Calculated properties

CH4NaO7P2Sm (P2_1/c, no. 14) was studied in r²SCAN+rVV10, where its elastic stiffness constant C11 equals 136 GPa, its elastic stiffness constant C12 equals 24.7 GPa, its elastic stiffness constant C13 equals 53.1 GPa, its elastic stiffness constant C22 equals 94.3 GPa, its elastic stiffness constant C23 equals 32.2 GPa and its elastic stiffness constant C33 equals 141 GPa.

In3Cu8Y (R3m, no. 160) was studied in r²SCAN, where its elastic stiffness constant C11 equals 188 GPa, its elastic stiffness constant C12 equals 85.7 GPa, its elastic stiffness constant C13 equals 74.6 GPa, its elastic stiffness constant C33 equals 198 GPa, its elastic stiffness constant C44 equals 49.2 GPa and its elastic stiffness constant C14 equals -6.3 GPa.

C18H18Bi2Br6S4 (P-1, no. 2) was studied in r²SCAN+rVV10, where its elastic stiffness constant C45 equals -1.5 GPa, its elastic stiffness constant C46 equals -0.6 GPa and its elastic stiffness constant C56 equals 7.0 GPa.

TaFeO4 (Pnc2, no. 30) was studied in r²SCAN+U, where its elastic stiffness constant C44 equals 84.7 GPa, its elastic stiffness constant C55 equals 79.3 GPa and its elastic stiffness constant C66 equals 109 GPa.